{"formula": "Cu1 P1 S3 (100) surface", "sg": "P4₂/mnm", "case": "terminated by 2 S over S, from the bulk band edges", "xc": "DFT-HSE06", "E_vac − E_CBM [eV]": 3.9}
{"formula": "Ba1 F6 Se1 (10-10) surface", "sg": "R-3m", "case": "terminated by F over 2 F and BaSe, from the bulk band edges", "xc": "DFT-r2SCAN", "ionization potential (IP) [eV]": 6.8}
{"formula": "cadmium telluride", "case": "migration of the hydrogen interstitial, singly negative", "xc": "DFT-r2SCAN", "energy barrier for three-dimensional migration [eV]": 0.80}
{"formula": "Al2 As2 Ca1 O7 (10-14) surface", "sg": "R32", "case": "terminated by O over Al, O and O, from the bulk band edges", "xc": "DFT-r2SCAN", "E_vac − E_CBM [eV]": 1.6}
{"formula": "Ba1 Ge1 Ir1 Sr1", "sg": "R3m", "xc": "r2SCAN+rVV10", "shortest Ir–Ge bond length [angstrom]": 2.49, "shortest Sr–Ge bond length [angstrom]": 3.21, "shortest Ba–Ir bond length [angstrom]": 3.31}
{"formula": "cesium hexafluorobismuthate", "sg": "R-3", "case": "zirconium dopant on a bismuth site, in the growth regime where the defect forms most readily", "xc": "r2SCAN with HSE06 band edges", "formation energy (charge +1, Fermi level at VBM) [eV]": 0.58, "formation energy (charge 0, Fermi level at VBM) [eV]": 1.95, "formation energy (charge -1, Fermi level at VBM) [eV]": 4.73}
{"formula": "gallium nitride", "case": "defect pair of a native nitrogen interstitial and a sulfur dopant on a nitrogen site", "xc": "DFT-HSE06", "remark": "S_N–N_i(+4) has rearranged away from the named sites; S_N–N_i(+4) may not be converged", "E_bind (positive if bound) for p-type limit, EF = Ev [eV]": -2.13}
{"formula": "Ir1 P1 Ti1 (100) surface", "sg": "Pnma", "case": "terminated by Ti over Ir", "xc": "DFT-r2SCAN", "direction-averaged surface stress (tensile positive) [N/m]": -2.0}
{"formula": "TlF3", "sg": "Pnma", "case": "(100) surface, ending in F over 2 F, Tl and F", "xc": "DFT-r2SCAN", "surface energy γ [J m⁻²]": 0.7}
{"formula": "IGZO", "sg": "P2/m", "case": "defect pair of an indium-site vacancy and a tin dopant on a gallium site, modeled as an ordered alloy", "xc": "DFT-HSE06", "remark": "Sn_Ga–v_In(0) can rearrange into a lower defect; Sn_Ga–v_In(-1) can rearrange into a lower defect; Sn_Ga–v_In can rearrange into a lower defect", "metastable (0/-) acceptor level above the valence band [eV]": 1.00, "metastable (0/-) acceptor level below the conduction band [eV]": 1.98}
{"formula": "Ba2 Bi1 Cu2 S5 (010) surface", "sg": "C2/m", "case": "terminated by Ba2 Bi1 Cu2 S5 over Ba2 Bi1 Cu2 S5", "xc": "DFT-r2SCAN", "perpendicular relaxation of the outermost bismuth atoms away from the slab's central plane [angstrom]": -0.18, "perpendicular relaxation of the outermost barium atoms away from the slab's central plane [angstrom]": -0.03, "perpendicular relaxation of the outermost copper atoms away from the slab's central plane [angstrom]": -0.40}
{"formula": "calcium ferrite-type strontium indate", "case": "oxygen-site vacancy, Wyckoff position 4c at (0.48, 0.25, 0.28)", "xc": "DD-RSH-CAM", "remark": "further charges may be stable", "E_ZPL (hole capture, initial charge +1) [eV]": 3.36, "E_rel (h⁺ capture at q = +1) [eV]": 0.95, "mean phonon energy Eph for capture of a hole by the +1 charge state [meV]": 46, "HR factor S, lower limit (h⁺ capture, charge state +1)": 20.9, "classical NMP hole-capture barrier (initial charge state +1) [eV]": 1.52, "PL band maximum ħω_max for radiative capture of a VBM hole in charge state +1 [eV]": 2.40}
{"formula": "rock salt lead telluride", "sg": "Fm-3m", "case": "fluorine dopant on a tellurium site", "xc": "DD-RSH-CAM", "(+/0) donor level above the valence band [eV]": 0.93, "(+/0) donor level below the conduction band [eV]": 0.00}
{"formula": "cubic yttrium oxide", "case": "defect pair of an yttrium-site vacancy and a nitrogen dopant on an oxygen site", "xc": "DFT-HSE06", "remark": "N_O–v_Y(-4) may not be converged; shallow levels aren't counted", "minimum stable defect charge q [e]": -4}
{"formula": "Cr1 Cu1 Mn1 O4 (011) surface", "sg": "Imma", "case": "terminated by Mn over Cu, from the bulk band edges", "xc": "DFT-r2SCAN", "ionization potential (IP) [eV]": 2.8}
{"formula": "Ge1 N4 Si1 Zn2 (001) surface", "sg": "P2₁", "case": "terminated by N over ZnGe, from the bulk band edges", "xc": "DFT-r2SCAN", "E_vac − E_CBM [eV]": 3.3}